Calculated properties

When intermetallic MgPt₃ in Cmmm, No. 65 is calculated with r²SCAN, the N(E_F) is 0.72 per eV per atom.

When intermetallic Pd₁₂Cu₃Ag in P4/mmm, No. 123 is calculated with r²SCAN, the N(E_F) is 1.13 per eV per atom.

We ran r²SCAN on Mn2Ni9Ge in P4/mmm and found that its N(E_F) is 0.51 per eV per atom.

When intermetallic YAu₄Ga₂Al in R3̄m, No. 166 is calculated with r²SCAN, the N(E_F) is 0.33 per eV per atom.